{"formula": "VGaO4", "sg": "Cmcm", "case": "titanium-on-vanadium substitution, 1/6 substitution", "xc": "r2SCAN", "lattice parameter a [Å]": 5.578, "cell parameter along the b axis [Å]": 8.228, "cell parameter along the c axis [Å]": 6.029, "⟨d⟩ from the doped site to its 4 NNs [Å]": 1.816, "volume change per atom [%]": 0.663}
{"formula": "Al4Pd3Mn", "sg": "P4/mmm", "case": "cobalt-on-manganese substitution, 1/4 substitution", "xc": "PBEsol", "substitutional energy [eV]": -0.85}
{"formula": "CrSrO4", "sg": "I41/a", "case": "vanadium-on-chromium substitution, 1/4 substitution", "xc": "PBEsol", "substitutional energy [eV]": 0.19}
{"formula": "AlCdAsSe", "sg": "R3m", "xc": "PET-OMat-S (machine-learned potential)", "incompressibility [GPa]": 54}
{"formula": "Zn8PdZr3", "sg": "Cm", "case": "neutral zinc vacancy (site 1 of 4), 36-atom supercell", "xc": "HSE06", "mean density of states in a window of roughly ±0.4 eV centred on EF [states/eV per atom]": 0.474}
{"formula": "ScAgTe2", "sg": "R3m", "case": "(11-20) surface, 8.4 Å film", "xc": "PBEsol", "specific surface energy [J/m²]": 0.39}
{"formula": "TlAgO2(11-20)", "sg": "R-3m", "case": "film 12.0 angstroms in thickness", "xc": "HSE06", "valence band maximum below the vacuum level [eV]": 5.78}
{"formula": "Ag2AlGaSe4", "sg": "Pc", "xc": "PET-OMAD-S (machine-learned potential)", "speed of sound (shear waves, polycrystal) [km s⁻¹]": 1.764, "elastic Debye temperature θD [K]": 204.5}
{"formula": "Ti2HfO6", "sg": "Cm", "case": "neutral titanium vacancy (site 2 of 2), 36-atom supercell, elemental reference states", "xc": "r²SCAN+rVV10", "ΔEf [eV]": 16.30}
{"formula": "ScYSb(100)", "sg": "P4/nmm", "case": "film 6.4 angstroms in thickness", "xc": "HSE03", "vacuum work function [eV]": 3.52}
{"formula": "WCaO4(100)", "sg": "I41/amd", "case": "film 7.4 angstroms in thickness", "xc": "HISS", "conduction band minimum below the vacuum level [eV]": 2.38}
{"formula": "HfCu2SSe2", "sg": "C2/m", "xc": "HISS", "effective mass of electrons [mₑ]": 0.84}
{"formula": "RhTaP(001)", "sg": "Pnma", "case": "film 10.7 angstroms in thickness", "xc": "HSE06", "vacuum work function [eV]": 4.35}
{"formula": "InCuAg4", "sg": "P3m1", "xc": "MACE-MPA-0 (machine-learned potential)", "remark": "without LO-TO splitting", "maximum zone-center phonon frequency (no LO-TO splitting) [cm-1]": 178}
{"formula": "smirnite (Bi2TeO5)", "case": "hafnium-on-bismuth substitution (3-fold site), 1/8 substitution", "xc": "HSE06+D3(BJ)", "remark": "doubtful: it includes the strain energy of another functional's geometry", "substitutional energy [eV]": -5.06}
{"formula": "Zr2HfS3Se3", "sg": "R3", "case": "two-dimensional (2D) nanosheet, thickness of 3 layers", "xc": "HISS+SOC", "calculated E_gap [eV]": 1.54}